Computed values

| Formula | Symmetry | Method | ΔEf [eV per atom] |
|---|---|---|---|
| LiNiTaO4 | Imma | r²SCAN+U | -2.4 |